Simulation summary

monoclinic Ba₂SrPbF₄Cl₂I₂ in Pm by SevenNet-l3i5+D3(BJ) (machine-learned potential) → cell volume per atom 25 Å3/atom
ZrSn2Se5S, sheet by r2SCAN → electron affinity 5.6 eV